Simulation summary

Within GGA-PBEsol, tetragonal NaAlO2 (sodium aluminum dioxide) (I-42d, No. 122) is found to have a lowest optical phonon at the zone centre (negative if imaginary) of 146.8 cm⁻¹.

Within GGA-PBEsol, rhombohedral BaIn2P2 (R-3m, No. 166) is found to have a lowest optical phonon at the zone centre (negative if imaginary) of 58.21 cm⁻¹.

wurtzite cadmium(II) telluride (+2% biaxial strain parallel to (11-20)) was studied in GGA-PBEsol, where its lowest optical phonon at the zone centre (negative if imaginary) equals 29.21 cm⁻¹.

Within PET-OMat-S (machine-learned potential), Hf2IrCu (Fm-3m) is found to have a lowest optical phonon at the zone centre (negative if imaginary) of 51.13 cm⁻¹.

Within HSE06, tetragonal BaAg2As2 (P4/mmm, No. 123) is found to have a lowest optical phonon at the zone centre (negative if imaginary) of 73.57 cm⁻¹.

Within GGA-PBEsol, BiInO3 (Pna21) (+2.4% biaxial strain in the (001) plane, other dimensions held) is found to have a lowest optical phonon at the zone centre (negative if imaginary) of 38.11 cm⁻¹, a mean electronic relative permittivity of 6.194 and a long-wavelength refractive index (mean over directions) of 2.489.

Within r²SCAN, rhombohedral ordered In0.6Ga0.4N (R3m, No. 160) is found to have a lowest optical phonon at the zone centre (negative if imaginary) of 56.35 cm⁻¹, a mean lattice thermal conductivity at 300 K of 51.04 W/(m K), a lattice thermal conductivity across the c axis at 300 K of 59.04 W/(m K) and a mean lattice thermal conductivity at 300 K with a single isotope of each element of 52.52 W/(m K).

Within PET-OMat-S (machine-learned potential), monoclinic ordered Ga0.25Al0.75As0.5P0.25Sb0.25 (Cm, No. 8) is found to have a lowest optical phonon at the zone centre (negative if imaginary) of 75.74 cm⁻¹.

trigonal ordered Cs0.5Rb0.5ZnP (P-3m1, No. 164) was studied in PET-OMat-S (machine-learned potential), where its lowest optical phonon at the zone centre (negative if imaginary) equals 39.12 cm⁻¹.

Within HSE06, rhombohedral Cd2Fe3Si (R-3m, No. 166) (+1.6% biaxial strain parallel to (0001)) is found to have a lowest optical phonon at the zone centre (negative if imaginary) of 100.0 cm⁻¹.

tetragonal TiNiRu5 (P4/mmm, No. 123) was studied in r²SCAN, where its lowest optical phonon at the zone centre (negative if imaginary) equals 100.6 cm⁻¹.

Within vdW-DF3-opt1, TaTe4 (P4/mcc) is found to have a lowest optical phonon at the zone centre (negative if imaginary) of 48.63 cm⁻¹.

rhombohedral BeHgZn2S4 (R3m, No. 160) (uniaxial [1-100] strain of +0.75%) was studied in GGA-PBEsol, where its lowest optical phonon at the zone centre (negative if imaginary) equals 29.05 cm⁻¹.

Within GFN1-xTB (tight binding), tetragonal Sn2PbSi5 (P-42m, No. 111) (uniaxial [001] strain of -0.75%) is found to have a lowest optical phonon at the zone centre (negative if imaginary) of 26.94 cm⁻¹.

InGa2AlN2Sb2 (Pm) was studied in r²SCAN, where its lowest optical phonon at the zone centre (negative if imaginary) equals 39.92 cm⁻¹.

Within PET-OMat-S (machine-learned potential), tetragonal AuCu2Zn (I-4m2, No. 119) is found to have a lowest optical phonon at the zone centre (negative if imaginary) of 82.42 cm⁻¹.

Within LDA, monoclinic P2Se (P2_1/m, No. 11) (-1.5% biaxial strain parallel to (001)) is found to have a lowest optical phonon at the zone centre (negative if imaginary) of 80.22 cm⁻¹.

monoclinic KAlSe2O8 (C2/m, No. 12) was studied in r²SCAN, where its lowest optical phonon at the zone centre (negative if imaginary) equals 66.12 cm⁻¹, its mean electronic relative permittivity equals 2.598 and its long-wavelength refractive index (mean over directions) equals 1.612.

Within PBEsol+D3(BJ), Na2ZnSnS4 (I-42m) is found to have a lowest optical phonon at the zone centre (negative if imaginary) of 54.73 cm⁻¹.

Within r²SCAN, Cu2HgTiS4 (I-42m) is found to have a lowest optical phonon at the zone centre (negative if imaginary) of 43.64 cm⁻¹.

hexagonal RhSb (P6_3/mmc, No. 194) was studied in vdW-DF, where its lowest optical phonon at the zone centre (negative if imaginary) equals 99.06 cm⁻¹.

CaPt3ZnAl (P2/m) was studied in HSE06, where its lowest optical phonon at the zone centre (negative if imaginary) equals 58.06 cm⁻¹.

Within PET-OMAD-S (machine-learned potential), YScIn2N4 (Cm) is found to have a lowest optical phonon at the zone centre (negative if imaginary) of 116.6 cm⁻¹.

CaScAu2Ga2 (P-3m1) (on the lattice of SrScAu2Ga2) was studied in HSE06, where its lowest optical phonon at the zone centre (negative if imaginary) equals 58.36 cm⁻¹.

Within PET-MAD-S 1.6 (machine-learned potential), rhombohedral ordered GeS0.6Se0.4 (R-3m, No. 166) is found to have a lowest optical phonon at the zone centre (negative if imaginary) of -131.5 cm⁻¹.

Within MACE-MPA-0 (machine-learned potential), ScCoFeGe2 (I-4m2) (-1.5% biaxial strain in the (001) plane) is found to have a lowest optical phonon at the zone centre (negative if imaginary) of 104.4 cm⁻¹.

hexagonal CuTaSn (P6_3/mmc, No. 194) was studied in GGA-PBEsol, where its lowest optical phonon at the zone centre (negative if imaginary) equals 77.04 cm⁻¹.

trigonal Ga2Al4P3As3 (P3m1, No. 156) was studied in PET-MAD-S 1.6 (machine-learned potential), where its lowest optical phonon at the zone centre (negative if imaginary) equals 47.11 cm⁻¹, its mean lattice thermal conductivity at 300 K equals 41.78 W/(m K), its lattice thermal conductivity across the c axis at 300 K equals 47.97 W/(m K), its lattice thermal conductivity along the c axis at 300 K equals 29.39 W/(m K) and its mean lattice thermal conductivity at 300 K with a single isotope of each element equals 42.44 W/(m K).

Hf2TaWC4 (I4/mmm) was studied in GGA-PBEsol, where its lowest optical phonon at the zone centre (negative if imaginary) equals 106.9 cm⁻¹.

cubic BaSc2Mg (Fm-3m, No. 225) was studied in PET-OMat-S (machine-learned potential), where its lowest optical phonon at the zone centre (negative if imaginary) equals 98.27 cm⁻¹.

Within HSE06, Rb2BaSn2Te4 (C2/m) is found to have a lowest optical phonon at the zone centre (negative if imaginary) of 35.97 cm⁻¹.

Within r²SCAN, Ag2CdSiS3Te (Cm) is found to have a lowest optical phonon at the zone centre (negative if imaginary) of 35.95 cm⁻¹.